Calculated properties

[r2SCAN] Nb6Mo5Os (Immm), (112) surface: work function = 4.01 eV
[r2SCAN+rVV10] Rb2Zn3F8 (C2/m): density = 4.16 g/cm³, energy above competing phases = 70 meV/atom, cohesive energy = 3.80 eV/atom
[r2SCAN] Ag2 Hg1 S2 Sn1 Te2 (C2, monoclinic): net moment = 0.00 μB/atom
[HSE06] anti-Ruddlesden-Popper Na₄OI₂: calculated band gap = 3.67 eV
[r2SCAN] Ge1 Pt1 Sc2 (Fm-3m, cubic): calculated band gap = 0.00 eV
[LDA] Ge3 Sc1 (Cmcm, orthorhombic): calculated band gap = 0.00 eV
[RPBE] B1 Pd5 (P2₁/c, monoclinic), (001) surface: work function = 4.51 eV
[r2SCAN] Ba3Ga4O9 (P-1), (100) surface: ionization energy = 4.76 eV